Crystal & Space group & Method & Magnetic moment per atom [μB/atom] \\
\hline
RhPtBe4 intermetallic & F222 & DFT-r2SCAN & 0.0 \\
rubidium lutetium niobium oxide (Rb3LuNb2O8) & P-3m1 & DFT-r2SCAN & 0.0 \\
Zr4Zn2O & C2/m & DFT-r2SCAN & 0.0 \\
gallium aluminum oxide (GaAl5O9) & P-3 & DFT-r2SCAN & 0.0 \\
NiO6SrTe & P312 & r²SCAN+rVV10 & 0.0 \\
tantalum germanide (Ta2Ge) & I4/mcm & DFT-r2SCAN & 0.0 \\
NbN & I41md & DFT-r2SCAN & 0.0 \\
AlMgNaS4Zn & I-4 & PBE0 & 0.0 \\
Ga2Ti7O6 & C2/m & DFT-r2SCAN & 0.0 \\
BaEuFe2O5 & P4/mmm & DFT-r2SCAN & 0.0 \\
Ba5As3Br & P63/mcm & r²SCAN+rVV10 & 0.0 \\
indium zirconium tin telluride (In3Zr4SnTe4) & P-4m2 & DFT-r2SCAN & 0.0 \\